PBEsol on HSE06 geometries run on rutile SnO₂, Cr_Sn, charge +2, spin 1, about C2v symmetry, nucleus: Sn with 6 O at 2.05 to 2.13 Å, 3.16 Å from the atom with the most spin, mean of 2 alike finished: N↑ − N↓ in the atom's Voronoi cell = 0.016 electrons
HSE06 run on B1 MgO, Vac_Mg-Ga_Mg associate, charge 0, spin 1/2, about Cs symmetry, nucleus: O with 5 Mg at 2.13 to 2.23 Å, with the most spin (remark: HSE06, which gave the structure, may spread the hole too far) finished: ¹⁷O A_iso = -47.2 MHz, anisotropic part b of the ¹⁷O hyperfine interaction (A∥ = a_iso + 2b) = -116 MHz, e²qQ/h for ¹⁷O = -14.5 MHz, ηQ = 0.01, N↑ − N↓ in the atom's Voronoi cell = 0.779 electrons, local s-channel spin population (PAW-sphere projection) = 0.012 electrons
HSE06 run on cubic GaAs, Hᵢ-O_As associate, spin magnetic moments of 0 and 1 μB in charge states +2 and +1, respectively (remark: one charge is never the lowest (negative U); one vibration describes it poorly; such values missed their lab check) finished: mean number of phonons emitted (Huang–Rhys factor) on relaxing in charge state +2 from the charge +1 geometry = 22, effective mode energy in charge state +2, one-dimensional +2/+1 configuration coordinate = 26 meV, mean number of phonons emitted (Huang–Rhys factor) on relaxing in charge state +1 from the charge +2 geometry = 19, effective mode energy in charge state +1, one-dimensional +2/+1 configuration coordinate = 27 meV, emission linewidth at 0 K for electron capture by the +2 charge state = 0.10 eV
r2SCAN run on single Mo interstitial in low-density amorphous SiO₂, midgap Fermi level (remark: not checked against measurements; the glass is a bond-switching model; a higher charge may be more stable) finished: energetically favored charge state = 1 e
r²SCAN+rVV10 run on single Na atom adsorbed on the H-passivated Si(100)-2×1 surface with one H per dimer atom (remark: this method missed its lab check on barriers; may depend on the cell and k-mesh) finished: activation energy for adatom hopping along the easiest direction = 0.076 eV, adatom migration barrier for hopping in the second most favourable direction = 0.370 eV
r²SCAN+rVV10 run on amorphous HfO2 with 6.7 OH per nm², after adsorbing 6.7 HCl per nm², removal of one surface atom as H2O(g), 1.20 nm² cell (remark: not checked against measurements; a rebuilt layer, which a real surface needn't reach; an upper bound; one patch of a glass that a learned potential made) finished: removal energy of the most easily removed site found, with surface species providing any ligands = 1.24 eV
RPBE//rev-vdW-DF2 run on CH₂OH adsorbed on Ru(10-15) precovered with 1.2 chd per nm², 1.69 nm² cell, chd: 1,3-cyclohexadiene (remark: the same calculation in rev-vdW-DF2 missed its lab check on clean surfaces) finished: formation energy (gas-phase references: CH₄, H₂O, H₂) = 1.47 eV
r²SCAN on HSE06 geometries run on wurtzite AlN, Vac_N-Si_Al associate, charge -1, spin 1/2, about Cs symmetry, nucleus: Al with 3 N at 1.93 to 1.95 Å, 2.71 Å from the atom with the most spin, mean of 2 alike (remark: the isotropic part lacks core polarization) finished: ²⁷Al Fermi contact coupling A_iso = 293 MHz, ²⁷Al dipolar hyperfine coupling b (A∥ = a_iso + 2b) = 19.6 MHz
harmonic transition-state theory on RPBE//rev-vdW-DF2 run on CH₃OH* → CH₃O* + H* on Rh(111) precovered with 1.3 hfac nm⁻², 1.57 nm² cell, hfac: hexafluoroacetylacetonate (remark: the barrier may be too high, as the path starts above the reactants' lowest state) finished: log10 of the rate constant of the forward reaction in s⁻¹ at 200 °C = 1.6, log10 of the rate constant of the forward reaction in s⁻¹ at 300 °C = 3.7, log10 of the rate constant of the forward reaction in s⁻¹ at 400 °C = 5.2, log10 of the reverse rate constant in s⁻¹ at 300 °C, per site at unit coverages = 4.9
r²SCAN+rVV10//rev-vdW-DF2 run on reaction IrCl(CO)3* → IrCl(CO)2* + CO* on Si-terminated IrSi(011) (axes b < a < c) precovered with 3.8 N(CH3)2 per nm², slab area 1.57 × 10⁻¹⁴ cm² per cell (remark: the same calculation in rev-vdW-DF2 missed its lab check on clean surfaces' barriers; it may split as it lands; the saddle has no imaginary mode on a rigid slab; the top lies below the separated reactants or products) finished: reaction barrier measured from the adsorbed reactant = -0.01 eV
PBEsol (partly with r²SCAN force constants) + T-matrix and Boltzmann transport run on zinc-blende AlSb, C_Al, defect charge -1, carrier-phonon scattering not included (remark: the same calculation in r2SCAN missed its lab check on dopants that give free carriers; the defect's scattering is probably a little low; from a small supercell, whose images affect the defect strongly) finished: lattice heat conductivity for 1 × 10¹⁷ defects per cubic centimetre at 300 K = 40.7 W/(m·K), lattice component of the thermal conductivity at 300 K with 1 × 10¹⁸ defects per cm³ = 40.5 W/(m·K), lattice thermal conductivity at 300 K for a defect concentration of 1 × 10¹⁹ cm⁻³ = 38.0 W/(m·K), phononic thermal conductivity at 300 K with 1 × 10²⁰ defects per cubic centimeter = 25.8 W/(m·K), lattice part of the thermal conductivity at 300 K with 1 × 10²¹ defects per cm³ = 9.75 W/(m·K)
RPBE ΔSCF on r²SCAN+rVV10 geometries run on Mo(110) slab with a p(2×1) array of O adatoms in threefold-coordinated hollows (½ monolayer), C atom (in C13H17HfO; bonded to 3 H and C; 3.0 Å above the adsorbate-free surface's top heavy atom) of reacted Hf(MeCp)2Me(OMe) (split into C13H17HfO (on Mo and O) and CH3 (on Mo)), at a coverage of 0.55/nm² (remark: its lab check passed, but had no case like this; other products may be lower) finished: C 1s binding energy (referenced to the Fermi level, calibrated to one measured line) = 285.16 eV
DD-PBE0 on HSE06 geometries run on 4H-SiC, substitutional vanadium impurity at the Si site complexed with antisite Si on the C sublattice, 4H polytype, charge +2, spin 1/2, on the hexagonal site of C and the hexagonal site of Si, about Cs symmetry, nucleus: Si with 4 C at 1.86 to 1.93 Å and 1 V at 2.64 Å, 2.64 Å from the atom with the most spin finished: N↑ − N↓ in the atom's Voronoi cell = 0.015 electrons
HSE06 on r²SCAN geometries run on amorphous In-Ga oxide (In:Ga = 2:1), O atom (bonded to 4 In at 2.06 to 2.43 Å), defect-free, quenched sample 4 (remark: such values missed their lab check; a learned potential made the glass) finished: electric quadrupole coupling constant C_Q of the O-17 nucleus = -4.46 MHz
r2SCAN run on amorphous InGaZnO4 (cooled at 270 K/ps), hydroxyl's O at interstitial H (charge +1) (remark: such values missed their lab check; a learned potential made the glass; some sites include a lasting rearrangement of the glass) finished: ¹⁷O NMR quadrupolar coupling magnitude abs(C_Q), averaged over the 6 sites with 1 O–In and 2 O–Zn bonds each = 5.44 MHz
r²SCAN ΔSCF on r²SCAN+rVV10 geometries run on bare Al(111), O atom (in CO; bonded to C; O-C 1.14 Å) of the adsorbed product of the step Co(C5H5)(CO)* → Co(C5H5)* + CO* (earlier: CoCp(CO)2 dissociates at its bond to CO), coverage 0.91 per nm² (remark: its lab check passed, but had no case like this; the product may have lower forms) finished: O 1s binding energy (referenced to the Fermi level, calibrated to one measured line) = 532.70 eV
rev-vdW-DF2 run on SiICH₃* dissociation to SiCH₃* + I* over Si-terminated HfSi(210) (lattice constants b < c < a) finished: breaking Si-I bond distance at the TS = 3.37 Å, magnitude of the imaginary frequency at the transition state in the rigid-slab approximation = 25 1/cm, q_Bader(ads) at the TS = -0.67 e, ZPE difference between transition state and initial state = -0.01 eV
optB88-vdW//rev-vdW-DF2 run on AlHI₂* → AlI₂* + H* on Al/Cu-terminated η2-CuAl(001) (axes b < c < a) (remark: the same calculation in rev-vdW-DF2 missed its lab check) finished: reaction barrier measured from the adsorbed reactant = 0.67 eV, ETS − E(gas-phase reactant) = -1.69 eV
r²SCAN+rVV10//rev-vdW-DF2 run on reaction Co(iPr-amd)2(g) + 12 H2O2(g) → Co(s) + 12 CO2(g) + 4 HCN(g) + 27 H2(g), iPr-amd: N,N'-diisopropylacetamidinate (remark: this method missed its lab check, putting depositions too far uphill) finished: reaction energy without zero-point or thermal corrections = -17.90 eV, ΔrG at 200 °C, pi = 1 bar for every gas = -41.52 eV, ΔrG at 300 °C, pi = 1 bar for every gas = -45.27 eV, ΔrG at 400 °C, pi = 1 bar for every gas = -49.05 eV
DD-PBE0 on HSE06 geometries run on β-Si3N4 (space group P63/m), interstitial Ag, charge 0, spin 1/2, about C3h symmetry, nucleus: N with 3 Si at 1.74 to 1.75 Å, 2.86 Å from the atom with the most spin, mean of 6 alike finished: isotropic ¹⁴N hfcc = 8.32 MHz, ¹⁴N anisotropic hyperfine constant b (A∥ = a + 2b) = 1.23 MHz, ¹⁴N quadrupole coupling constant e²qQ/h = -2.32 MHz, N↑ − N↓ in the atom's Voronoi cell = 0.034 electrons
r²SCAN on HSE06 geometries run on quartz (SiO₂) (space group P3₂21), Liᵢ-Mg_Si associate, charge +1, spin 1, about C2 symmetry, nucleus: O with 2 Si at 1.60 to 1.63 Å, 2.5 Å from the atom with the most spin, mean of 2 alike (remark: the ground state is unsure; in a test radical the isotropic part was over 25% off the all-electron value) finished: ¹⁷O A_iso = -6.73 MHz, anisotropic part b of the ¹⁷O hyperfine interaction (A∥ = a_iso + 2b) = -7.61 MHz
r²SCAN molecular dynamics run on WS₂ (monolayer), one impact of a neutral 15 eV Ar atom, incident normally, aim point 0.1 Å from the uppermost atom, S, path passing top-level S at 0.10 Å and W 1.6 Å below the top at 1.73 Å, slab at 0 K, depth is distance below the host's highest atom, negative above it (remark: one trajectory, not a mean) finished: projectile depth after 1.3 fs = -3.74 Å, projectile depth after 8.9 fs = -3.09 Å, projectile depth after 16.7 fs = -2.44 Å, projectile depth after 25.1 fs = -1.80 Å, projectile depth after 29.4 fs = -1.56 Å, projectile depth after 58.5 fs = -1.34 Å
CCSD(T)//ωB97X-D3(BJ) run on gas-phase proton-transfer reaction TaBr₂I₃ + HI → TaBrI₄ + HBr (remark: the same calculation in ωB97M-V missed its lab check on transition metals' reaction enthalpies) finished: H(products) − H(reactants) at 298 K = 10.5 kJ/mol
HSE06 run on Ga on Al's site near the interface of Al2O3 on GaN(0001), 2.8 Å into the amorphous Al2O3 from interface 1, the Ga face, (0001), of GaN against Al2O3, at a site bonded to 6 O, Fermi level at the VBM of GaN, against α-Ga and fcc Al (remark: one site in one model; a hybrid's energy for a metal is a doubtful reference; not checked against measurements) finished: ΔEf, charge state 0 = 3.12 eV